LC-ωPBE run on V_O near the interface of orthorhombic Hf₀.₅Zr₀.₅O₂ with its (100) face on amorphous SiO₂, 1.8 Å into the amorphous SiO2 from interface 1, total charge 0, reaction: Si-Si + a free H atom → Si• + H-Si, or a bridge of H (remark: one path at one site in one model; an end point may not be fully relaxed; may include a change elsewhere in the stack; not checked against measurements) finished: energy of the initial state relative to the neutral site alone and a free H atom = 0.09 eV, energy of the transition state relative to the neutral site alone and a free H atom = 0.15 eV
r2SCAN+rVV10 run on regular Si-O bonding site near the all-amorphous interface of La₂O₃ on SiO₂, 2.7 Å into the amorphous SiO2 from interface 1, total charge 0, reaction: Si-O + a free H atom → Si• + H-O (remark: one path at one site in one model; an end point may not be fully relaxed; may include a change elsewhere in the stack; the path dips below its start; not checked against measurements) finished: energy of the initial state relative to the neutral site alone and a free H atom = 0.00 eV
RPBE run on O vacancy near the interface of monoclinic HfO₂(001) on amorphous SiO₂, 2.2 Å into the amorphous SiO2 from interface 1, total charge 0, reaction: among the atoms of Si-Si + a free H atom, a step that breaks Si-Si and Si-O and forms Si-H (remark: one path at one site in one model; the start is hardly a minimum; not checked against measurements) finished: energy of the initial state relative to the neutral site alone and a free H atom = 0.01 eV
HSE06 hybrid DFT run on O vacancy near the amorphous SiO₂/amorphous InGaZnO₄ interface (model 2), 5.4 Å into the amorphous SiO2 from interface 1, total charge 0, reaction: Si-Si + a free H atom → Si• + H-Si, or a bridge of H (remark: one path at one site in one model; the start was held apart, and is no minimum; not checked against measurements) finished: energy of the initial state relative to the neutral site alone and a free H atom = 0.21 eV